Simulation summary

Within GGA-PBE, WY2O6 in C2/c is found to have a total magnetic moment per atom of 0.00 μ_B/atom. Within r²SCAN+U, Sr3NiTaO7 in Cmcm is found to have a volume per atom of 13.1 A^3/atom. Within r²SCAN+rVV10, MoCl2F in C2/m is found to have a volume per atom of 20.0 A^3/atom. AgInTeSe in I212121 was studied in r²SCAN, where its total magnetic moment per atom equals 0.00 μ_B/atom.